DFT results

## W2PtAl5 (P4/mmm)
PET-MAD-S 1.6 (machine-learned potential) results
elastic stiffness c44: 80.99 GPa
VRH Poisson's ratio: 0.295
polycrystalline P-wave velocity: 5.411 km s⁻¹
isotropic aggregate VS: 2.919 km s⁻¹
Debye temperature ΘD from the average sound velocity: 392.3 K

## Li2Zn2AsP (P-4m2)
PET-OMAD-S (machine-learned potential) results
K0: 62 GPa

## InCu2Sb (P-6m2)
PET-MAD-S 1.6 (machine-learned potential) results
mean atomic volume: 18.7 Å³ per atom

## Hf2CN (P4/mmm)
PBEsol results
ab-plane electron-phonon resistivity at 300 K: 12.01 μΩ cm
c-axis electron-phonon resistivity at 300 K: 10.47 μΩ cm
λ: 0.426
electron MFP at 300 K: 10.37 nm

## Pt2CuAl (I-4m2)
SevenNet-l3i5 (machine-learned potential) results
shear modulus (VRH average): 29.34 GPa
Hill-averaged Young's modulus: 83.64 GPa
elastic stiffness c11: 227.2 GPa
elastic stiffness c12: 201.1 GPa
elastic stiffness c13: 151.9 GPa
elastic stiffness c33: 227.8 GPa

## half-Heusler LiZnAs (F-43m)
LDA results
mean atomic volume: 16.3 Å³ per atom

## hcp Zn (P63/mmc)
PBE results
density of states within about 0.2 eV of the Fermi energy: 0.200 states/eV per atom
free-carrier plasma energy averaged over all directions: 9.119 eV
basal-plane Drude plasma energy ħω_p: 8.400 eV
Drude plasma energy ħω_p along the c axis: 10.41 eV
directionally averaged resistivity–mean free path product: 9.441 10⁻¹⁶ Ω m²
in-plane ρ0 × λ (⊥ c): 10.65 10⁻¹⁶ Ω m²
measured: plasma energy 10 eV, plasma energy 10.01 eV

## ZnCS3 (R-3c)
MACE-MPA-0 (machine-learned potential) results
elastic stiffness c44: 14.44 GPa
VRH Poisson's ratio: 0.368
polycrystalline P-wave velocity: 5.066 km s⁻¹
isotropic aggregate VS: 2.313 km s⁻¹
Debye temperature ΘD from the average sound velocity: 298.0 K